[DFT-r2SCAN] Sc₁₂Fe₆Bi (Im3̄, #204): field gradient Vzz (Bi) = 0.00 ×10²¹ V/m²
[DFT-r2SCAN] LaNi2Zn5 (Immm): field gradient Vzz (La) = 9.99 ×10²¹ V/m², field gradient's asymmetry (La) = 0.35, quadrupole coupling size (La) = 49.8 MHz, highest NQR line (La) = 10.5 MHz, field gradient Vzz (Ni) = 0.83 ×10²¹ V/m², field gradient's asymmetry (Ni) = 0.54
[r2SCAN+rVV10] KBeCl3 (C2/m): field gradient Vzz (K) = 0.93 ×10²¹ V/m², field gradient's asymmetry (K) = 0.60, quadrupole coupling size (K) = 1.36 MHz, highest NQR line (K) = 0.720 MHz, field gradient Vzz (Be) = -0.24 ×10²¹ V/m², field gradient's asymmetry (Be) = 0.94
[DFT-r2SCAN] Ba₂Zn₃Ga (Cm, #8): field gradient Vzz (Ga) = 5.08 ×10²¹ V/m², field gradient's asymmetry (Ga) = 0.46, quadrupole coupling size (Ga) = 21.0 MHz, highest NQR line (Ga) = 10.9 MHz
[DFT-r2SCAN] Sr₄MgTi₃O₁₂ (Im3̄m, #229): field gradient Vzz (Sr) = -0.84 ×10²¹ V/m², field gradient's asymmetry (Sr) = 0.00, quadrupole coupling size (Sr) = 6.21 MHz, highest NQR line (Sr) = 1.03 MHz, field gradient Vzz (Mg) = 0.00 ×10²¹ V/m², field gradient Vzz (Ti) = -5.75 ×10²¹ V/m²
[DFT-r2SCAN] VCrNiIr (Pmmm): field gradient Vzz (V) = -1.56 ×10²¹ V/m², field gradient's asymmetry (V) = 0.66, quadrupole coupling size (V) = 1.96 MHz, highest NQR line (V) = 0.401 MHz, field gradient Vzz (Cr) = 1.31 ×10²¹ V/m², field gradient's asymmetry (Cr) = 0.65
[DFT-r2SCAN] La₃MgAlS₇ (P6₃, #173): field gradient Vzz (La) = 10.3 ×10²¹ V/m², field gradient's asymmetry (La) = 0.87, quadrupole coupling size (La) = 51.3 MHz, highest NQR line (La) = 10.1 MHz, field gradient Vzz (Mg) = -0.089 ×10²¹ V/m², field gradient's asymmetry (Mg) = 0.00
[DFT-r2SCAN] Hf₂InC MAX phase: field gradient Vzz (Hf) = 11.3 ×10²¹ V/m², field gradient's asymmetry (Hf) = 0.00, quadrupole coupling size (Hf) = 924 MHz, highest NQR line (Hf) = 198 MHz, field gradient Vzz (In) = -26.1 ×10²¹ V/m², field gradient's asymmetry (In) = 0.00
[DFT-r2SCAN] Ir3PdSi4 (Pm): field gradient Vzz (Pd) = 8.21 ×10²¹ V/m², field gradient's asymmetry (Pd) = 0.38, quadrupole coupling size (Pd) = 131 MHz, highest NQR line (Pd) = 38.3 MHz
[DFT-r2SCAN] BaAg2Ga (R-3m): field gradient Vzz (Ga) = 4.77 ×10²¹ V/m², field gradient's asymmetry (Ga) = 0.00, quadrupole coupling size (Ga) = 19.7 MHz, highest NQR line (Ga) = 9.87 MHz
[DFT-r2SCAN] CuFeAlSe₄ (P4₁22, #91): field gradient Vzz (Al) = 0.18 ×10²¹ V/m², field gradient's asymmetry (Al) = 0.99, quadrupole coupling size (Al) = 0.653 MHz, highest NQR line (Al) = 0.173 MHz
[DFT-r2SCAN] CaCuZn₂ (Cmcm, #63): field gradient Vzz (Ca) = 1.88 ×10²¹ V/m², field gradient's asymmetry (Ca) = 0.56, quadrupole coupling size (Ca) = 1.85 MHz, highest NQR line (Ca) = 0.384 MHz, field gradient Vzz (Cu) = 4.26 ×10²¹ V/m², field gradient's asymmetry (Cu) = 0.35